compound  symmetry  method  result
ordered NaBr0.75Cl0.25  Pm-3m  DFT (LDA)  calculated band gap 4.0 eV
Sb2GaPAs2  Imm2  PBE+D3(BJ)  volume per atom 27 Å3/atom